crystal; case; functional; remark; result
clean TiN (100) facet; "reaction [C4H7O]* + Mo(NtBu)2(NMe2)2 → NMe2* + [C4H7O]Mo(NtBu)2(NMe2)* (Mo(NtBu)2(NMe2)2 = bis(tert-butylimido)bis(dimethylamido)molybdenum) at a full inhibitor layer of butanal (bound by butanal → C4H7O* + ½ H2; 5.6 per nm²), less one molecule per cell,, surface cell area 1.78 nm²"; optB88-vdW//r²SCAN+rVV10; "not checked against measurements; an unconfirmed saddle"; "transition-state energy referenced to the reactants at infinite separation 1.25 eV; transition-state energy relative to the adsorbed state 2.32 eV"
H/Si(100)-(2×1) (1 H per dimer atom, then H → Br at 1.7 nm⁻²); recoil ejection of Br from the surface, PKA: outermost Br with 1 Br–Si bond to the surface, direction: outward normal, cell: 1.18 nm², temperature: 0 K; r²SCAN; Bader's method divides the host's own bonds unreliably; mean Bader charge ⟨q_Si⟩ of its bonding partners before the recoil 0.47 e
freestanding (100)-oriented monoclinic HfO2 (P21/c) thin film with a thickness of 6 cation layers; 2 HCl(ads) per side per cell, cell area 27 Å²; one-shot HSE06 on r²SCAN+rVV10 orbitals and geometries; "not checked against measurements; sensitive to the arrangement of H"; shift in bulk-based ionization potential from the bare-slab value (averaged over both surfaces) 0.69 eV
atomically rough fcc Cu(111) (Cu adatoms on random lattice sites, θ = 0.25 ML); mean over 2 configurations, 89 Å² surface unit cell; LAK + Boltzmann transport; the same calculation in r2SCAN missed its lab check; "1 - p (0 for a specular surface) 0.534; surface-scattering contribution to the resistivity–thickness product per surface, thick-film limit 6.27 μΩ cm nm"
bare (110) face of tungsten; "reaction HfCl4 → HfCl3* + Cl* at a full inhibitor layer of methanesulfonic acid (bound by MeSO3H → CH3SO3* + ½ H2; 6.1 per nm²), less one molecule per cell,, 1.48 nm² surface unit cell, gas-phase pressure of 10 Pa"; transition-state theory on rev-vdW-DF2//r²SCAN+rVV10; "not checked against measurements; from a constrained structure, not a true saddle; the inhibitors move aside, over an unknown barrier; the top may be a constrained point on the way into the layer; with estimated vibrations"; "activation energy of the reaction from the adsorbed state, from the local Arrhenius slope at 250 °C 0.82 eV; log k (base 10, k in s⁻¹) for the surface reaction from the adsorbed state at 250 °C 5.6; log10 of the reverse rate constant in s⁻¹ at 250 °C 5.9; log₁₀ of the forward reaction rate per surface site (s⁻¹) at 250 °C, back reaction ignored 1.3"
polar orthorhombic (Pca21) Hf0.5Zr0.5O2 with Ti on 6.25% of the cation sites; (001) film at +2% biaxial strain, one quasi-random Hf15Zr15Ti2O64 cell; r²SCAN+rVV10; not checked against measurements; "a-axis lattice constant 5.348 Å; unit-cell parameter b 5.119 Å; c 5.002 Å"
the gas-phase reaction ZrCl3(NEtMe) → ZrHCl3 + MeN=CHMe; -; PBE0-D3(BJ); "not checked against measurements; the saddle lies below the separated products"; "HTS − H_reactants at 298 K, single step 170.1 kJ mol⁻¹; one-step activation entropy at 298 K and 1 bar -13 J/(mol K)"
gaseous Y(NH2)⁺; doublet, cation of: amidoyttrium; ωB97X-D3(BJ); -; "Hirshfeld charge q(Y) 1.12 e; Hirshfeld fragment charge of the amide (NH2) ligand -0.12 e; integrated spin density on the Y atom (Hirshfeld partitioning) 0.97; Hirshfeld-integrated spin density on the amide (NH2) ligand 0.03"
indium zinc oxide (amorphous, 1 In per 1 Zn); "O atom (bonded to 3 In and 1 Zn; 3.31 Å from the defect) at an O vacancy (charge 0; the missing O was bonded to 1 In and 3 Zn; nearest metals Zn at 1.4 Å, Zn at 1.8 Å, Zn at 1.9 Å, In at 2.3 Å and Zn at 3.0 Å)"; r²SCAN; "such values missed their lab check; a learned potential made the glass"; "¹⁷O NMR quadrupolar coupling parameter C_Q 2.00 MHz; η (EFG) 0.82"
monoclinic ZrO2; Ar_{i}, lowest-energy structure on the migration pathway; PBEsol; not checked against measurements; "lowest eigenvalue of the elastic dipole tensor in charge state 0 (positive for lattice expansion) 11.2 eV; intermediate eigenvalue of the elastic dipole tensor in charge state 0 (positive for lattice expansion) 14.0 eV; P1 in the 0 charge state (elastic dipole principal values ordered P1 ≥ P2 ≥ P3, positive for dilatation of the crystal) 16.8 eV"
anatase TiO2; Li_{Ti}; r²SCAN; this charge state isn't settled; "Q_Bader(Li), q = +2 0.90 e; Q_Bader(Li), q = +1 0.90 e; Q_Bader(Li), q = 0 0.89 e; Q_Bader(Li), q = -3 0.91 e"
single Ni atom on free-standing monolayer 1H-TaS2 with a single Ta vacancy; -; rev-vdW-DF2; "not checked against measurements; leaving the opening costs more"; "penetration barrier through the sheet from the landing site 0.16 eV; barrier to cross the sheet from its most stable binding site 0.27 eV"
fluorine-passivated wurtzite ZnO(10-10) with 11.9 fluorine atoms per nm²; reaction Zn* + 2 F* + SiI4(g) → Zn vacancy + ZnFI(g) + SiFI3(g) at a top Zn atom (originally bonded to 4 F and 1 O), 1.34 nm² supercell; HSE06-D3(BJ)//r²SCAN+rVV10; "r2SCAN+rVV10 missed its lab check on which materials etch; the surface is metastable, as it has a lower form"; net reaction energy per atom removed 1.18 eV
Rh(acac)2(ad) + H(ad) → Rh(acac)(ad) + acacH(ad) on the (111) face of rhodium; Hacac: acetylacetone (enol), acac: acetylacetonate; optB88-vdW//rev-vdW-DF2; this method puts whole depositions too far uphill; reaction energy E_rxn, non-interacting separate adsorbates 0.89 eV
an adatom of C on free-standing monolayer 2H-MoTe2; -; rev-vdW-DF2; "the same atoms are lower as another defect; not checked against measurements"; formation energy when neutral (from graphite) 4.76 eV
fragmentation of surface-bound Ru(CH3C(O)CC(CH3)O) into adsorbed atomic ruthenium and adsorbed CH3C(O)CC(CH3)O on the aluminum-terminated RuAl(100) facet; -; rev-vdW-DF2; this method missed its lab check; reaction barrier measured from the adsorbed reactant 0.76 eV
2H-MoS2 (space group P63/mmc) with As replacing 1% of the S atoms (3.7×10²⁰ cm⁻³); layered bulk, periodic dopants (q = 0), undoped r2SCAN+rVV10 cell, w/o SOC; TASK on r²SCAN+rVV10 geometries; the same calculation in HSE06 missed its lab check; "Drude effective mass for an equal density of holes in the rigid bands of the undoped host 0.752 m0; unscreened plasma energy Ep for an equal density of holes in the frozen band structure of the undoped crystal 0.823 eV"
gallium zinc oxide (amorphous, 1 Ga per 5 Zn); "O vacancy (charge +1; the missing O was bonded to 1 Ga and 2 Zn; nearest metals Ga at 1.8 Å, Zn at 1.9 Å, Zn at 2.0 Å, Zn at 3.2 Å and Ga at 3.2 Å)"; LAK on r²SCAN geometries; "not checked against measurements; a learned potential made the glass; this form is never the stable one in HSE06"; "second-moment width √M2 of the full In, Ga and H ESR hyperfine envelope 20.7 mT; second-moment width √M2 of the full In, Ga and H ESR hyperfine envelope omitting the nucleus with the largest share of M2 1.4 mT; normalized participation ratio of the spin density (~150-atom cell) 0.082"
reaction ScCp3* → ScCp2* + (Cp)* on Al/Sc-terminated Al3Sc(111); -; optB88-vdW//rev-vdW-DF2; "the same calculation in rev-vdW-DF2 missed its lab check; no saddle, as the path falls straight to the products"; "energy of the highest point on the proposed path relative to the adsorbed reactant 0.05 eV; maximum energy along the proposed reaction path, relative to the gas-phase reactant -1.46 eV"
amorphous InGaZnO4 of low density (4.75 g/cm³); O atom (bonded to 1 In, 1 Ga and 1 Zn at 1.87 to 2.14 Å), defect-free, quenched sample 3; HSE06 on r²SCAN geometries; "such values missed their lab check; a learned potential made the glass"; ¹⁷O NMR quadrupolar coupling parameter C_Q 5.11 MHz
GaN(11-20) (clean surface); "reaction N2H4(g) → N2H3* + H* (dissociative adsorption; N2H3 goes to the Ga atom and H to the N atom) at two bonded surface atoms (bare Ga and bare N), cell area 1.14 nm²"; HSE06-D3(BJ)//r²SCAN+rVV10; its k-points omit Γ, so the gap may be too wide; "computed pre-reaction bandgap of the thin slab with surface states included 3.96 eV; position of the slab's highest filled level on the vacuum scale prior to the reaction step -6.66 eV; vacuum-referenced LUMO level of the slab prior to the reaction -2.70 eV; computed electronic gap of the thin slab model with its surface states in the TS structure 3.34 eV; computed E_LUMO − E_HOMO of the thin slab with the products on the surface (surface states counted) 3.27 eV"
Si substituting for Al at the (101)[010] symmetric tilt grain boundary in θ-CuAl2; boundary loaded with 1.08 solute atoms per nm²; PBEsol; "not checked against measurements; a lower structure of the clean boundary exists"; E_seg (best site, relative to the matching site in bulk CuAl2, negative if bound) -0.03 eV
the first transition state in the aqueous cleavage of the Ti-N bond of Ti(OH)3-NHTi(OH)3 (a cluster model of the oxidised surface of a nitride of Ti) by H2SO4; "3 further explicit waters, etchant at 1 mol/L, its parts already together, a path on which the metal first binds the new group; at this point: Ti-O forms"; B3LYP-D4/C-PCM; -; "length of the Ti–N bond to the leaving group 2.144 Å; imaginary frequency (absolute value) 93 cm-1; incipient Ti–O bond length 2.679 Å; angle between the forming bond and the leaving-group bond 82 degrees"
second transition state in the aqueous cleavage of the Sn-O bond of Sn(OH)3-OIn(OH)2(H2O) (a cluster model of an oxide of In, Ga, Zn or Sn, such as IGZO or ITO) by H3PO4; "3 further explicit waters, etchant at 1 mol/L, a path on which the metal first binds the new group; at this point: Sn-O forms"; B3LYP-D4/C-PCM; -; "length of the Sn–O bond to the leaving group 2.125 Å; imaginary frequency (absolute value) 52 cm-1; incipient Sn–O bond length 2.947 Å; angle between the forming bond and the leaving-group bond 80 degrees"